Simulation summary

Sn2AlTaO6 (P4/mmm) was studied in LDA (remark: doubtful), where its mean electronic relative permittivity equals 7.635.